Relaxed structures from a DFT study of O2 adsorbed on bare Ag(111)

They can include metastable forms and reference structures, such as a clean host or a free molecule. Learned potentials proposed many of the starting structures, and made any amorphous part.

A slab (Ag64O2, net moment 1.2 μB), relaxed in r2SCAN+rVV10 with the first 32 atoms held:
66
Lattice="11.5303 0 0 -5.7651 9.9855 0 0 0 24" pbc="T T F"
Ag 0 1.664 5
Ag 2.883 1.664 5
Ag 5.765 1.664 5
Ag 8.648 1.664 5
Ag -1.441 4.161 5
Ag 1.441 4.161 5
Ag 4.324 4.161 5
Ag 7.206 4.161 5
Ag -2.883 6.657 5
Ag 0 6.657 5
Ag 2.883 6.657 5
Ag 5.765 6.657 5
Ag -4.324 9.153 5
Ag -1.441 9.153 5
Ag 1.441 9.153 5
Ag 4.324 9.153 5
Ag 1.441 0.832 7.354
Ag 4.324 0.832 7.354
Ag 7.206 0.832 7.354
Ag 10.089 0.832 7.354
Ag 0 3.329 7.354
Ag 2.883 3.329 7.354
Ag 5.765 3.329 7.354
Ag 8.648 3.329 7.354
Ag -1.441 5.825 7.354
Ag 1.441 5.825 7.354
Ag 4.324 5.825 7.354
Ag 7.206 5.825 7.354
Ag -2.883 8.321 7.354
Ag 0 8.321 7.354
Ag 2.883 8.321 7.354
Ag 5.765 8.321 7.354
Ag 2.862 0.014 9.683
Ag 5.744 0.013 9.684
Ag 8.636 0.009 9.7
Ag 11.502 0.016 9.714
Ag 1.412 2.506 9.7
Ag 4.302 2.51 9.682
Ag 7.183 2.51 9.679
Ag 10.076 2.502 9.701
Ag -0.02 5.005 9.689
Ag 2.863 5.004 9.683
Ag 5.742 5.005 9.682
Ag 8.626 5.004 9.683
Ag -1.462 7.501 9.687
Ag 1.421 7.5 9.688
Ag 4.301 7.51 9.701
Ag 7.184 7.5 9.683
Ag 0.004 1.715 12.046
Ag 2.877 1.679 12.02
Ag 5.739 1.679 12.026
Ag 8.599 1.693 12.001
Ag -1.468 4.19 12.021
Ag 1.427 4.189 12.027
Ag 4.304 4.172 12.027
Ag 7.18 4.176 12.026
Ag -2.902 6.666 12.029
Ag -0.027 6.673 12.031
Ag 2.851 6.655 12.027
Ag 5.75 6.655 12.02
Ag -4.316 9.149 12.002
Ag 4.282 9.124 12.046
Ag -1.458 9.166 12.029
Ag 1.403 9.162 12.021
O -0.476 1.015 14.229
O 4.647 9.889 14.229

A slab (Ag64O2, net moment 1.2 μB), relaxed in r2SCAN+rVV10 with the first 32 atoms held:
66
Lattice="11.5303 0 0 -5.7651 9.9855 0 0 0 24" pbc="T T F"
Ag 0 1.664 5
Ag 2.883 1.664 5
Ag 5.765 1.664 5
Ag 8.648 1.664 5
Ag -1.441 4.161 5
Ag 1.441 4.161 5
Ag 4.324 4.161 5
Ag 7.206 4.161 5
Ag -2.883 6.657 5
Ag 0 6.657 5
Ag 2.883 6.657 5
Ag 5.765 6.657 5
Ag -4.324 9.153 5
Ag -1.441 9.153 5
Ag 1.441 9.153 5
Ag 4.324 9.153 5
Ag 1.441 0.832 7.354
Ag 4.324 0.832 7.354
Ag 7.206 0.832 7.354
Ag 10.089 0.832 7.354
Ag 0 3.329 7.354
Ag 2.883 3.329 7.354
Ag 5.765 3.329 7.354
Ag 8.648 3.329 7.354
Ag -1.441 5.825 7.354
Ag 1.441 5.825 7.354
Ag 4.324 5.825 7.354
Ag 7.206 5.825 7.354
Ag -2.883 8.321 7.354
Ag 0 8.321 7.354
Ag 2.883 8.321 7.354
Ag 5.765 8.321 7.354
Ag 2.859 0.014 9.679
Ag 5.752 0.006 9.701
Ag 8.619 0.009 9.7
Ag 11.508 0.014 9.683
Ag 1.418 2.509 9.682
Ag 4.302 2.508 9.684
Ag 7.186 2.508 9.688
Ag 10.069 2.508 9.683
Ag -0.023 5.013 9.701
Ag 2.86 5.003 9.683
Ag 5.744 5.005 9.687
Ag 8.627 5.004 9.689
Ag -1.453 7.498 9.701
Ag 1.413 7.505 9.715
Ag 4.303 7.504 9.683
Ag 7.185 7.502 9.684
Ag -0.02 1.676 12.028
Ag 2.856 1.68 12.026
Ag 5.738 1.693 12.022
Ag 8.633 1.692 12.027
Ag -1.473 4.159 12.027
Ag 1.426 4.159 12.021
Ag 4.305 4.169 12.029
Ag 7.179 4.176 12.031
Ag -0.042 6.629 12.046
Ag -2.921 6.665 12.022
Ag 2.889 6.653 12.003
Ag 5.748 6.669 12.029
Ag -4.351 9.168 12.026
Ag -1.49 9.181 12.001
Ag 1.445 9.203 12.047
Ag 4.318 9.168 12.021
O 0.326 7.391 14.23
O 0.974 8.5 14.23

A slab (Ag64O2, net moment 1.2 μB), relaxed in r2SCAN+rVV10 with the first 32 atoms held:
66
Lattice="11.5303 0 0 -5.7651 9.9855 0 0 0 24" pbc="T T F"
Ag 0 1.664 5
Ag 2.883 1.664 5
Ag 5.765 1.664 5
Ag 8.648 1.664 5
Ag -1.441 4.161 5
Ag 1.441 4.161 5
Ag 4.324 4.161 5
Ag 7.206 4.161 5
Ag -2.883 6.657 5
Ag 0 6.657 5
Ag 2.883 6.657 5
Ag 5.765 6.657 5
Ag -4.324 9.153 5
Ag -1.441 9.153 5
Ag 1.441 9.153 5
Ag 4.324 9.153 5
Ag 1.441 0.832 7.354
Ag 4.324 0.832 7.354
Ag 7.206 0.832 7.354
Ag 10.089 0.832 7.354
Ag 0 3.329 7.354
Ag 2.883 3.329 7.354
Ag 5.765 3.329 7.354
Ag 8.648 3.329 7.354
Ag -1.441 5.825 7.354
Ag 1.441 5.825 7.354
Ag 4.324 5.825 7.354
Ag 7.206 5.825 7.354
Ag -2.883 8.321 7.354
Ag 0 8.321 7.354
Ag 2.883 8.321 7.354
Ag 5.765 8.321 7.354
Ag 2.861 0.011 9.684
Ag 5.745 0.012 9.689
Ag 8.628 0.011 9.683
Ag 11.507 0.012 9.683
Ag 1.419 2.507 9.683
Ag 4.303 2.509 9.686
Ag 7.186 2.508 9.688
Ag 10.066 2.517 9.7
Ag -0.028 5.009 9.715
Ag 2.862 5.007 9.683
Ag 5.744 5.006 9.684
Ag 8.636 5.001 9.701
Ag -1.454 7.495 9.701
Ag 1.412 7.499 9.701
Ag 4.302 7.503 9.683
Ag 7.183 7.503 9.679
Ag -0.015 1.662 12.02
Ag 2.864 1.673 12.029
Ag 5.738 1.68 12.031
Ag 8.616 1.662 12.027
Ag -1.483 4.132 12.046
Ag 1.449 4.156 12.002
Ag 4.307 4.173 12.029
Ag 7.168 4.169 12.021
Ag -2.932 6.685 12
Ag 0.004 6.707 12.046
Ag 2.877 6.671 12.02
Ag 5.739 6.672 12.026
Ag -4.35 9.169 12.026
Ag -1.468 9.182 12.021
Ag 1.427 9.182 12.027
Ag 4.304 9.165 12.027
O -1.11 4.892 14.229
O -0.467 6.004 14.229

A slab (Ag64O2, net moment 1.3 μB), relaxed in r2SCAN+rVV10 with the first 32 atoms held:
66
Lattice="11.5303 0 0 -5.7651 9.9855 0 0 0 24" pbc="T T F"
Ag 0 1.664 5
Ag 2.883 1.664 5
Ag 5.765 1.664 5
Ag 8.648 1.664 5
Ag -1.441 4.161 5
Ag 1.441 4.161 5
Ag 4.324 4.161 5
Ag 7.206 4.161 5
Ag -2.883 6.657 5
Ag 0 6.657 5
Ag 2.883 6.657 5
Ag 5.765 6.657 5
Ag -4.324 9.153 5
Ag -1.441 9.153 5
Ag 1.441 9.153 5
Ag 4.324 9.153 5
Ag 1.441 0.832 7.354
Ag 4.324 0.832 7.354
Ag 7.206 0.832 7.354
Ag 10.089 0.832 7.354
Ag 0 3.329 7.354
Ag 2.883 3.329 7.354
Ag 5.765 3.329 7.354
Ag 8.648 3.329 7.354
Ag -1.441 5.825 7.354
Ag 1.441 5.825 7.354
Ag 4.324 5.825 7.354
Ag 7.206 5.825 7.354
Ag -2.883 8.321 7.354
Ag 0 8.321 7.354
Ag 2.883 8.321 7.354
Ag 5.765 8.321 7.354
Ag 2.86 0.006 9.714
Ag 5.735 0.01 9.699
Ag 8.626 0.015 9.681
Ag 11.518 0.008 9.698
Ag 1.418 2.508 9.683
Ag 4.305 2.508 9.685
Ag 7.186 2.509 9.683
Ag 10.067 2.508 9.683
Ag -0.023 5.005 9.684
Ag 2.861 5.006 9.688
Ag 5.744 5.004 9.687
Ag 8.626 5.002 9.679
Ag -1.466 7.513 9.702
Ag 1.42 7.503 9.685
Ag 4.303 7.502 9.687
Ag 7.186 7.51 9.701
Ag -0.03 1.691 12.018
Ag 2.861 1.714 12.005
Ag 5.75 1.694 12.022
Ag 8.624 1.681 12.025
Ag -1.464 4.171 12.028
Ag 1.414 4.181 12.031
Ag 4.299 4.181 12.032
Ag 7.184 4.171 12.029
Ag -2.908 6.64 12.003
Ag -0.015 6.661 12.019
Ag 2.858 6.669 12.029
Ag 5.73 6.659 12.023
Ag -4.389 9.162 12.047
Ag -1.424 9.175 12.047
Ag 1.434 9.168 12.023
Ag 4.283 9.168 12.025
O -3.546 9.111 14.254
O -2.268 9.19 14.25

A slab (Ag64O2, net moment 1.2 μB), relaxed in rev-vdW-DF2 with the first 32 atoms held:
66
Lattice="11.6167 0 0 -5.8084 10.0604 0 0 0 24.18" pbc="T T F"
Ag 0 1.676 5.037
Ag 2.905 1.676 5.037
Ag 5.808 1.676 5.037
Ag 8.713 1.676 5.037
Ag -1.452 4.192 5.037
Ag 1.452 4.192 5.037
Ag 4.356 4.192 5.037
Ag 7.26 4.192 5.037
Ag -2.905 6.707 5.037
Ag 0 6.707 5.037
Ag 2.905 6.707 5.037
Ag 5.808 6.707 5.037
Ag -4.356 9.222 5.037
Ag -1.452 9.222 5.037
Ag 1.452 9.222 5.037
Ag 4.356 9.222 5.037
Ag 1.452 0.838 7.409
Ag 4.356 0.838 7.409
Ag 7.26 0.838 7.409
Ag 10.165 0.838 7.409
Ag 0 3.354 7.409
Ag 2.905 3.354 7.409
Ag 5.808 3.354 7.409
Ag 8.713 3.354 7.409
Ag -1.452 5.869 7.409
Ag 1.452 5.869 7.409
Ag 4.356 5.869 7.409
Ag 7.26 5.869 7.409
Ag -2.905 8.383 7.409
Ag 0 8.383 7.409
Ag 2.905 8.383 7.409
Ag 5.808 8.383 7.409
Ag 7.236 2.529 9.749
Ag 2.886 0.014 9.753
Ag 5.789 0.013 9.756
Ag 8.702 0.007 9.772
Ag 11.589 0.016 9.787
Ag 1.424 2.525 9.773
Ag 4.335 2.529 9.755
Ag 10.153 2.52 9.772
Ag -0.019 5.042 9.761
Ag 2.885 5.041 9.756
Ag 5.786 5.042 9.755
Ag 8.692 5.041 9.756
Ag -1.472 7.557 9.759
Ag 1.432 7.556 9.761
Ag 4.334 7.565 9.773
Ag 7.239 7.554 9.754
Ag 0.004 1.726 12.14
Ag 2.899 1.69 12.112
Ag 5.782 1.692 12.117
Ag 8.663 1.705 12.085
Ag -1.477 4.219 12.113
Ag 1.438 4.219 12.12
Ag 4.337 4.203 12.119
Ag 7.235 4.207 12.117
Ag -2.921 6.714 12.12
Ag -0.026 6.722 12.122
Ag 2.873 6.705 12.12
Ag 5.794 6.705 12.112
Ag -4.345 9.216 12.087
Ag -1.467 9.233 12.12
Ag 1.416 9.23 12.113
Ag 4.316 9.194 12.14
O -0.452 1.007 14.355
O 4.709 9.947 14.355

A slab (Ag64O2, net moment 1.2 μB), relaxed in vdW-DF2 with the first 32 atoms held:
66
Lattice="12.2405 0 0 -6.1203 10.6006 0 0 0 25.4784" pbc="T T F"
Ag 0 1.767 5.308
Ag 3.061 1.767 5.308
Ag 6.12 1.767 5.308
Ag 9.181 1.767 5.308
Ag -1.53 4.417 5.308
Ag 1.53 4.417 5.308
Ag 4.59 4.417 5.308
Ag 7.65 4.417 5.308
Ag -3.061 7.067 5.308
Ag 0 7.067 5.308
Ag 3.061 7.067 5.308
Ag 6.12 7.067 5.308
Ag -4.59 9.717 5.308
Ag -1.53 9.717 5.308
Ag 1.53 9.717 5.308
Ag 4.59 9.717 5.308
Ag 1.53 0.883 7.807
Ag 4.59 0.883 7.807
Ag 7.65 0.883 7.807
Ag 10.71 0.883 7.807
Ag 0 3.534 7.807
Ag 3.061 3.534 7.807
Ag 6.12 3.534 7.807
Ag 9.181 3.534 7.807
Ag -1.53 6.184 7.807
Ag 1.53 6.184 7.807
Ag 4.59 6.184 7.807
Ag 7.65 6.184 7.807
Ag -3.061 8.834 7.807
Ag 0 8.834 7.807
Ag 3.061 8.834 7.807
Ag 6.12 8.834 7.807
Ag 3.058 0.009 10.273
Ag 6.112 0.006 10.278
Ag 12.225 0.009 10.338
Ag -1.525 2.645 10.306
Ag 1.515 2.651 10.304
Ag 4.582 2.658 10.278
Ag 7.634 2.66 10.264
Ag -0.006 5.306 10.286
Ag 3.056 5.303 10.278
Ag 6.11 5.304 10.278
Ag 9.172 5.305 10.278
Ag 7.641 7.948 10.273
Ag -1.537 7.955 10.283
Ag 1.522 7.953 10.286
Ag 4.581 7.963 10.305
Ag 3.067 10.599 10.306
Ag 9.119 1.802 12.73
Ag -4.532 9.684 12.734
Ag 0.049 1.846 12.797
Ag 3.087 1.768 12.78
Ag 6.107 1.773 12.792
Ag -1.544 4.445 12.779
Ag 1.542 4.447 12.787
Ag 4.593 4.415 12.792
Ag 7.639 4.426 12.792
Ag 3.04 7.042 12.787
Ag 6.132 7.043 12.78
Ag -3.055 7.059 12.797
Ag -0.012 7.074 12.795
Ag 4.546 9.635 12.797
Ag -1.521 9.717 12.796
Ag 1.499 9.715 12.779
O -0.472 1.034 15.04
O 4.988 10.491 15.04

A slab (Ag64O2, net moment 1.9 μB), relaxed in RPBE with the first 32 atoms held:
66
Lattice="11.9096 0 0 -5.9548 10.314 0 0 0 24.7896" pbc="T T F"
Ag 0 1.719 5.165
Ag 2.978 1.719 5.165
Ag 5.955 1.719 5.165
Ag 8.932 1.719 5.165
Ag -1.488 4.298 5.165
Ag 1.488 4.298 5.165
Ag 4.466 4.298 5.165
Ag 7.443 4.298 5.165
Ag -2.978 6.876 5.165
Ag 0 6.876 5.165
Ag 2.978 6.876 5.165
Ag 5.955 6.876 5.165
Ag -4.466 9.454 5.165
Ag -1.488 9.454 5.165
Ag 1.488 9.454 5.165
Ag 4.466 9.454 5.165
Ag 1.488 0.859 7.596
Ag 4.466 0.859 7.596
Ag 7.443 0.859 7.596
Ag 10.421 0.859 7.596
Ag 0 3.439 7.596
Ag 2.978 3.439 7.596
Ag 5.955 3.439 7.596
Ag 8.932 3.439 7.596
Ag -1.488 6.017 7.596
Ag 1.488 6.017 7.596
Ag 4.466 6.017 7.596
Ag 7.443 6.017 7.596
Ag -2.978 8.595 7.596
Ag 0 8.595 7.596
Ag 2.978 8.595 7.596
Ag 5.955 8.595 7.596
Ag 2.955 0.013 10.003
Ag 5.932 0.013 10.003
Ag 8.91 0.013 10.003
Ag 11.887 0.013 10.004
Ag 1.466 2.592 10.003
Ag 4.444 2.592 10.003
Ag 7.421 2.592 10.002
Ag 10.398 2.592 10.003
Ag -0.023 5.17 10.003
Ag 2.955 5.17 10.003
Ag 5.932 5.17 10.003
Ag 8.91 5.17 10.003
Ag -1.511 7.749 10.003
Ag 1.466 7.749 10.003
Ag 4.444 7.748 10.003
Ag 7.421 7.748 10.003
Ag -0.024 1.734 12.42
Ag 2.954 1.733 12.42
Ag 5.931 1.733 12.42
Ag 8.907 1.734 12.419
Ag -1.513 4.312 12.42
Ag 1.465 4.312 12.42
Ag 4.442 4.311 12.42
Ag 7.419 4.311 12.42
Ag -3.001 6.89 12.42
Ag -0.025 6.89 12.42
Ag 2.953 6.89 12.42
Ag 5.931 6.89 12.42
Ag -4.489 9.468 12.419
Ag -1.513 9.469 12.42
Ag 1.464 9.469 12.42
Ag 4.441 9.468 12.42
O -0.166 0.806 16.673
O 5.174 10.053 16.673
